Simulation summary

formula	symmetry	system	theory	remark	formation energy with Fermi level in mid gap [eV]
CaAlSiO<sub>4</sub>F	C2/c, No. 15	S replacing F (S<sub>F</sub>), in the growth that favours it most	r²SCAN with HSE06 band edges	further charges may be stable	4.19